Computed values

Crystal	Symmetry	System	Functional	Remark	Result
Sr₄GaRuO₈	Cmmm, No. 65	-	r2SCAN meta-GGA	-	Sr-projected ⟨ω_ph⟩ 139 cm^-1; Ga-projected ⟨ω_ph⟩ 234 cm^-1; Ru-projected ⟨ω_ph⟩ 278 cm^-1; O-projected ⟨ω_ph⟩ 383 cm^-1
SbPS	P1	-	r2SCAN and r2SCAN+rVV10	-	electronic dielectric constant 9.54; vibrational part of the static dielectric constant 2.19; refractive index (RI) 3.09; birefringence magnitude 0.355; normal-incidence reflectance below the band gap 0.261; electronic contribution to the polarizability 14.0 Å³ per formula unit
CdSnSbP	Cc, No. 9	-	r2SCAN + spin-orbit coupling	The undoped crystal's own electrons and holes change the coefficient by 10 μV/K or more up to 10¹⁸ per cm³ at 600 K and up to 10¹⁹ at 900 K, and the second set's often at heavier doping and lower temperature too. Those values, of which some even have their sign reversed, hang on the gap, and on giving electrons and holes the same relaxation time. r2SCAN usually makes a gap too narrow. HSE06 gives these bands a gap of 0.56 eV	intrinsic Seebeck coefficient at room temperature -299 μV/K; intrinsic Seebeck coefficient at 600 K -168 μV/K; intrinsic Seebeck coefficient at 900 K -121 μV/K
4H-GaSe	-	at a temperature of 600 K	r2SCAN+rVV10	-	size of cubic forces relative to harmonic forces in per cent for classical thermal motion 25; percentage of the inverse lifetime of heat-carrying phonons due to four-phonon collisions 16; coherences' conductivity κ_C as a percentage of total lattice thermal conductivity 1
double perovskite Ca₂FeTaO₆	-	-	r2SCAN+U	-	one-dimensional r.m.s. amplitude of vibration of calcium atoms at 298 K 0.082 Å; one-dimensional r.m.s. amplitude of vibration of iron atoms at 298 K 0.063 Å; one-dimensional r.m.s. amplitude of vibration of tantalum atoms at 298 K 0.054 Å; one-dimensional r.m.s. amplitude of vibration of oxygen atoms at 298 K 0.079 Å
GeAsTe₃	P3̄1m, No. 162	hole carriers	r2SCAN + spin-orbit coupling	The undoped crystal's own electrons and holes change the coefficient by 10 μV/K or more up to 10¹⁹ per cm³ at 600 K and up to 10²⁰ at 900 K, and the second set's often at heavier doping and lower temperature too. Those values, of which some even have their sign reversed, hang on the gap, and on giving electrons and holes the same relaxation time. r2SCAN usually makes a gap too narrow. HSE06 gives these bands a gap of 0.53 eV	300 K Seebeck coefficient when doped to 1e+18 carriers per cubic centimeter 543 μV/K; 300 K Seebeck coefficient when doped to 1e+19 carriers per cubic centimeter 346 μV/K; 300 K Seebeck coefficient when doped to 1e+20 carriers per cubic centimeter 155 μV/K; 300 K Seebeck coefficient when doped to 1e+21 carriers per cubic centimeter 34 μV/K
MgB₂C₂	Cmce, No. 64	at a temperature of 300 K	r2SCAN meta-GGA	-	frequency below which phonons contribute 50% of κ_L in 100 nm grains 419 cm^-1; frequency below which phonons contribute 90% of κ_L in 100 nm grains 820 cm^-1
Sr2PbO4-type Cd₂SnO₄	-	mobile electrons	r2SCAN + spin-orbit coupling	-	300 K Seebeck coefficient when doped to 1e+18 carriers per cubic centimeter -277 μV/K; 300 K Seebeck coefficient when doped to 1e+19 carriers per cubic centimeter -109 μV/K; 300 K Seebeck coefficient when doped to 1e+20 carriers per cubic centimeter -28 μV/K